DFT results

Q: What does ωB97M-V/SMD//B3LYP-D4 with no outer waters give for [SiO(C7H4O3)(OH)2]2− in water (tetrahedral, singlet, ligand bound by 1 phenolic O; ligand, in any protonation state: salicylate)?
A: The q_IAO(Si) is 1.85 e, the intrinsic atomic orbital charge on the salicylate ligand is -1.48 e, the IAO charge per coordinated OH group (avg.) is -0.57 e, the intrinsic atomic orbital (IAO) partial charge of the oxo ligand is -1.23 e and the most positive H atomic charge (IAO) is 0.408 e.